DFT results

compound	symmetry	functional	remark	result
parkerite-type Pd3Bi2Se2	-	r2SCAN + SOC	The undoped crystal's own electrons and holes change the coefficient by 10 μV/K or more up to 10²¹ per cm³ at 300 K, up to 10²¹ at 600 K and up to 10²¹ at 900 K, and the second set's often at heavier doping and lower temperature too. Those values, of which some even have their sign reversed, hang on the overlap, and on giving electrons and holes the same relaxation time. r2SCAN can close a real gap. HSE06 gives these bands no gap	undoped electrical conductivity over relaxation time along the third principal axis at room temperature 120 ×10¹⁸ per Ω m s; undoped electrical conductivity over relaxation time along the third principal axis at 600 K 120 ×10¹⁸ per Ω m s; undoped electrical conductivity over relaxation time along the third principal axis at 900 K 120 ×10¹⁸ per Ω m s
In1 Sb1 Se3	#36	DFT-r2SCAN	-	Kurtz–Perry effective second-harmonic generation coefficient d_KP 61.5 pm/V; largest nonlinear optical coefficient d with fundamental and second harmonic polarised in the same direction 90.7 pm/V; Miller coefficient 0.048 pm/V